## MgCd2 (Fmmm, No. 69)
r2SCAN results
density of states within about 0.4 eV of the Fermi level: 0.342 states/eV per atom

## Ni2In3 (P-3m1, No. 164)
AM05 results
density of states within about 0.4 eV of the Fermi level: 0.353 states/eV per atom

## MgZr6Bi2 (P31m)
r2SCAN+SOC results
density of states within about 0.4 eV of the Fermi level: 0.730 states/eV per atom

## Hf3MnIr2 (P4/mmm), neutral B interstitial, 24-atom cell
HSE03 results
density of states within about 0.4 eV of the Fermi level: 0.381 states/eV per atom

## Zr5Co2Ga (I4/mcm, No. 140), Cd_Ga, site fraction 1/4
r2SCAN+SOC results
density of states within about 0.4 eV of the Fermi level: 1.040 states/eV per atom

## La3FeAl3Si2 (P31m, No. 157), As_Si, site fraction 1/6
PBEsol results
density of states within about 0.4 eV of the Fermi level: 0.576 states/eV per atom

## ordered TaWS3.5Se0.5 (Cm, No. 8)
r2SCAN results
density of states within about 0.4 eV of the Fermi level: 0.265 states/eV per atom

## MgLa14Bi (P4/mmm, No. 123), V_La^{0} (site 5 of 5), simulation box of 32 atoms
mBEEF results
density of states within about 0.4 eV of the Fermi level: 1.376 states/eV per atom